First-principles data

- a P vacancy near the interface of Al2O3 on In-terminated InP(001), 1.9 Å into the InP from interface 2, the lower cation-terminated (001) face of InP against Al2O3, at a site bonded to 4 In: r2SCAN (remark: one site in one model; the defect moves or rebonds away from this site; includes a wider rearrangement of the stack; the same calculation in HSE06 missed its lab check) thermodynamic charge transition level ε(+3/+1) referenced to the InP valence band maximum 0.72 eV